First-principles data

1. Mo3TaC4 [#221]: PBEsol ΔHf -0.1 eV atom⁻¹
2. PtPd2Cs2S4 [#69]: r2SCAN ΔHf -0.9 eV atom⁻¹
3. HgHfNSb [P3m1]: PBE ΔHf 0.2 eV atom⁻¹
4. Zn3K2P2Br2 [#46]: RPBE (remark: doubtful: it includes the strain energy of another functional's geometry) ΔHf -0.8 eV atom⁻¹
5. MgGeSb2 [#160]: MACE-MPA-0 (machine-learned potential) ΔHf 0.0 eV atom⁻¹
6. Sn2GeSiN4 [#26]: PET-OMAD-S (machine-learned potential) ΔHf -0.3 eV atom⁻¹
7. CuSnO2 [P4/nmm]: LDA ΔHf -1.0 eV atom⁻¹
8. Ni2AgSn [F-43m]: LDA ΔHf 0.1 eV atom⁻¹
9. HfZr3Se8 [P-4m2]: SevenNet-l3i5+D3(BJ) (machine-learned potential) ΔHf -1.1 eV atom⁻¹
10. CdPbSeTe [P3m1]: PET-MAD-S 1.6 (machine-learned potential) ΔHf -0.5 eV atom⁻¹
11. Pt3Ni3GeSi2 [Pm]: PBEsol ΔHf -0.6 eV atom⁻¹
12. Zn3Sn2O5 [#44]: PBE+D3(BJ) (remark: doubtful: it includes the strain energy of another functional's geometry) ΔHf -1.2 eV atom⁻¹
13. Nb2ZrSi3O12 [#1]: PBE (remark: doubtful: it includes the strain energy of another functional's geometry) ΔHf -2.7 eV atom⁻¹
14. Ti3SSe5 [#156]: PBE+D3(BJ) ΔHf -1.2 eV atom⁻¹
15. SnRu2Si [#187]: PBEsol ΔHf 0.0 eV atom⁻¹
16. Cd5MgS5Se [P31m]: rSCAN (remark: doubtful: it includes the strain energy of another functional's geometry) ΔHf -0.9 eV atom⁻¹
17. CuLi2ClBr2 [#156]: PBE ΔHf -1.2 eV atom⁻¹
18. GaGe2InTe5 [#156]: LAK (remark: doubtful: it includes the strain energy of another functional's geometry) ΔHf -0.1 eV atom⁻¹
19. Cd2Cs5As3 [#139]: LDA ΔHf -0.3 eV atom⁻¹
20. Bi3SbTe6 [#12]: PET-OMat-S+D3(BJ) (machine-learned potential) ΔHf -0.2 eV atom⁻¹
21. Al2Co6C [#123]: MACE-MPA-0 (machine-learned potential) ΔHf -0.2 eV atom⁻¹
22. AlLiO2 [#99]: rev-vdW-DF2 ΔHf -2.4 eV atom⁻¹ [expt.: AlLiO2 (phase not stated): formation enthalpy = -1189.6 kJ/mol (298 K)]
23. TiZrHfO6 [#156]: PBE ΔHf -3.2 eV atom⁻¹
24. C3Si5 [#38]: PBE (remark: doubtful: it includes the strain energy of another functional's geometry) ΔHf 0.5 eV atom⁻¹